First-principles data

RhPtAl2 (P4/mmm, tetragonal)
functional: SCAN
density of states within about 0.4 eV of the Fermi energy: 0.260 states/eV per atom